Simulation summary

InGaZnO4 in a low-density amorphous state at 4.75 g/cm³, O atom (bonded to 2 In and 2 Zn; 2.80 Å from the defect) at an O vacancy holding two H (charge 0; as two H on metals; the missing O was bonded to 2 In, 1 Ga and 1 Zn; nearest metals In at 2.0 Å, Ga at 2.3 Å, In at 2.5 Å, Zn at 2.5 Å and Zn at 3.4 Å); HSE06 on r²SCAN geometries (remark: such values missed their lab check; a learned potential made the glass; the sign means little, as η is near 1); ¹⁷O QCC (C_Q) -2.23 MHz
fully strained (unrelaxed in-plane) epitaxial Mo layer on Rh(100); RPBE (remark: the same calculation in r2SCAN+rVV10 missed its lab check on wetting; a layer relaxed to another structure in this method); differential formation energy per atom of monolayer 3 (reference: unstrained bulk metal) 0.41 eV
(101)-oriented SiO2 in the α-cristobalite phase with a surface NH2 concentration of 4.9/nm², reaction N-H* + Sn(NMe2)4 → N-Sn(NMe2)3* + HNMe2 (first ligand exchange), 1.63 nm² cell; HSE06-D3(BJ)//r²SCAN+rVV10 (remark: not checked against measurements; the surface is metastable, as it has a lower form); binding energy before reaction (negative if bound) -0.93 eV; reaction energy with both reactants and products at infinite separation -0.76 eV; energy of the separated products relative to the separated reactants, at the best site found -0.89 eV; reaction energy to the adsorbed product state, referenced to the separated reactants, before desorption -0.71 eV; desorption energy of the gas-phase product -0.06 eV
the gas-phase dissociation OsO2Cl2⁻ → OsO2Cl⁻ + Cl; ωB97M-V//ωB97X-D3(BJ) (remark: not checked against measurements); fragmentation energy at 0 K 2.52 eV
Si(110):H with one Si–H bond per top-layer atom, reaction PCl3 → PCl2* + Cl* (opening one of the surface's Si-Si bonds), 1.25 nm² cell; optB88-vdW//r²SCAN+rVV10 (remark: r2SCAN+rVV10 missed its lab check on barriers); activation barrier from the adsorbed state 2.05 eV; transition-state energy relative to the separated reactants 1.65 eV
bare TiN(111), ending in Ti; RPBE ΔSCF on r²SCAN+rVV10 geometries (remark: its lab check passed, but had no case like this; its calibration, in a metal, may not carry over); titanium 2p3/2 photoemission binding energy Eb of the bulk interior line, on a Fermi-referenced scale anchored to one measured line 454.75 eV
AlI adsorbate on the aluminum-terminated (001) face of θ-CuAl2; detailed balance with unit sticking on r²SCAN+rVV10//rev-vdW-DF2 (remark: the same calculation in rev-vdW-DF2 missed its lab check on binding energies); base-10 logarithm of the desorption rate constant in s⁻¹ at 200 °C -6.9; base-10 logarithm of the desorption rate constant in s⁻¹ at 300 °C -2.9; base-10 logarithm of the desorption rate constant in s⁻¹ at 400 °C -0.2
dissociation of adsorbed CH into C* and H* on Ru(0001); r²SCAN+rVV10//rev-vdW-DF2 (remark: not checked against measurements); reaction energy relative to isolated adsorbed species, without coadsorbate interactions -0.04 eV